{"formula": "monoclinic HfO2", "sg": "P21/c", "case": "Ir on Hf's site, charge 0, spin 1/2, about C1 symmetry, nucleus: O with 3 Hf at 2.08 to 2.13 Å, 2.67 Å from the atom with the most spin", "xc": "HSE", "net p-electron spin within the atom's projector augmented-wave sphere [electrons]": 0.051}
{"formula": "sapphire (Al2O3)", "case": "yttrium atom occupying an aluminum lattice site neighboring a germanium atom occupying an aluminum lattice site, charge 0, spin 1/2, about C3 symmetry, nucleus: O with 4 Al at 1.83 to 1.99 Å, 4.19 Å from the atom with the most spin, mean of 3 alike", "xc": "HSE", "remark": "this charge is never the stable one", "net p-electron spin within the atom's projector augmented-wave sphere [electrons]": 0.003}
{"formula": "monoclinic ZrO2", "sg": "P21/c", "case": "N on O's site next to Y on Zr's site, charge +3, spin 1/2, on the O site with 3 Zr at a mean 2.09 Å, about C1 symmetry, nucleus: N with 2 O at 1.34 to 1.36 Å and 2 Zr at 2.42 to 2.62 Å, part of the defect and with the most spin", "xc": "HSE", "net p-electron spin within the atom's projector augmented-wave sphere [electrons]": 0.471}
{"formula": "bixbyite In2O3", "sg": "#206", "case": "tin atom occupying an indium lattice site neighboring a magnesium atom occupying an indium lattice site, charge +1, spin 1/2, on the In site with 6 O at a mean 2.18 Å and the In site with 6 O at a mean 2.19 Å, about C1 symmetry, nucleus: O with 1 Mg at 2.09 Å and 3 In at 2.20 to 2.25 Å, 2.55 Å from the atom with the most spin", "xc": "HSE", "net p-electron spin within the atom's projector augmented-wave sphere [electrons]": 0.137}
{"formula": "MgO", "case": "boron atom occupying a magnesium lattice site neighboring an aluminum atom occupying a magnesium lattice site, charge +1, spin 1/2, about Cs symmetry, nucleus: O with 1 B at 1.53 Å and 5 Mg at 2.09 to 2.38 Å, 1.53 Å from the atom with the most spin", "xc": "HSE", "net p-electron spin within the atom's projector augmented-wave sphere [electrons]": 0.020}
{"formula": "cubic Y2O3", "sg": "#206", "case": "germanium atom occupying an yttrium lattice site neighboring an aluminum atom occupying an yttrium lattice site, charge 0, spin 1/2, on the Y site with 6 O at a mean 2.28 Å and the Y site with 6 O at a mean 2.28 Å, about C1 symmetry, nucleus: O with 3 Y at 2.16 to 2.23 Å, 2.63 Å from the atom with the most spin", "xc": "HSE", "remark": "this charge is never the stable one", "net p-electron spin within the atom's projector augmented-wave sphere [electrons]": 0.048}
{"formula": "AlN", "case": "ruthenium atom occupying an aluminum lattice site, charge +2, spin 1/2, about Cs symmetry, nucleus: N with 3 Al at 1.95 to 1.96 Å and 1 Ru at 1.96 Å, 1.96 Å from the atom with the most spin", "xc": "HSE", "net p-electron spin within the atom's projector augmented-wave sphere [electrons]": 0.033}
{"formula": "ZrSiO4", "sg": "#141", "case": "nitrogen atom occupying an oxygen lattice site, charge +3, spin 1, about C1 symmetry, nucleus: O with 1 Si at 1.63 Å and 2 Zr at 2.12 to 2.35 Å, 2.7 Å from the atom with the most spin", "xc": "HSE", "remark": "this charge is never the stable one; a lower, rearranged state exists", "net p-electron spin within the atom's projector augmented-wave sphere [electrons]": 0.018}
{"formula": "rutile TiO2", "sg": "#136", "case": "yttrium atom occupying a titanium lattice site, charge 0, spin 1/2, about C1 symmetry, nucleus: O with 3 Ti at 1.93 to 2.04 Å, 2.73 Å from the atom with the most spin", "xc": "HSE", "net p-electron spin within the atom's projector augmented-wave sphere [electrons]": 0.027}
{"formula": "wurtzite ZnO", "sg": "P63mc", "case": "Pd on Zn's site, charge 0, spin 1, about Cs symmetry, nucleus: O with 3 Zn at 1.97 Å and 1 Pd at 2.14 Å, 2.14 Å from the atom with the most spin, mean of 2 alike", "xc": "HSE", "net p-electron spin within the atom's projector augmented-wave sphere [electrons]": 0.138}
{"formula": "GaN", "case": "manganese atom occupying a gallium lattice site neighboring a lithium atom occupying a gallium lattice site, charge -2, spin 2, about Cs symmetry, nucleus: N with 1 Mn at 1.85 Å, 2 Ga at 1.89 Å and 1 Li at 2.16 Å, 1.85 Å from the atom with the most spin", "xc": "HSE", "net p-electron spin within the atom's projector augmented-wave sphere [electrons]": -0.114}
{"formula": "β-Si3N4", "case": "silicon on the nitrogen site neighboring silicon on the nitrogen site, charge +1, spin 1/2, on the N site with 3 Si at a mean 1.73 Å and the N site with 3 Si at a mean 1.73 Å, about C3 symmetry, nucleus: N with 3 Si at 1.72 to 1.74 Å, 3.15 Å from the atom with the most spin, mean of 6 alike", "xc": "HSE", "remark": "this charge is never the stable one", "net p-electron spin within the atom's projector augmented-wave sphere [electrons]": 0.011}
{"formula": "sinoite (Si2N2O)", "case": "nitrogen on the oxygen site neighboring a boron atom occupying a silicon lattice site, charge -1, spin 1/2, about C1 symmetry, nucleus: N with 1 B at 1.51 Å and 1 Si at 1.69 Å, part of the defect and with the most spin", "xc": "HSE", "net p-electron spin within the atom's projector augmented-wave sphere [electrons]": 0.530}
{"formula": "α-quartz SiO2", "sg": "#154", "case": "hafnium atom occupying a silicon lattice site neighboring a hafnium atom occupying a silicon lattice site, charge -1, spin 1/2, about C1 symmetry, nucleus: O with 1 Si at 1.59 Å and 1 Hf at 1.95 Å, 1.95 Å from the atom with the most spin", "xc": "HSE", "net p-electron spin within the atom's projector augmented-wave sphere [electrons]": 0.006}
{"formula": "hafnon (HfSiO4)", "case": "titanium atom occupying a hafnium lattice site neighboring an aluminum atom occupying a silicon lattice site, charge +1, spin 1, about C1 symmetry, nucleus: O with 1 Si at 1.62 Å and 2 Hf at 2.11 to 2.35 Å, 2.71 Å from the atom with the most spin", "xc": "HSE", "net p-electron spin within the atom's projector augmented-wave sphere [electrons]": 0.040}
{"formula": "tetragonal SrTiO3", "sg": "#140", "case": "palladium atom occupying a titanium lattice site, charge -1, spin 1/2, about C1 symmetry, nucleus: O with 1 Ti at 1.93 Å, 1 Pd at 2.00 Å and 4 Sr at 2.65 to 2.83 Å, 2.0 Å from the atom with the most spin", "xc": "HSE", "remark": "some of the distortion may be the host's own", "net p-electron spin within the atom's projector augmented-wave sphere [electrons]": 0.016}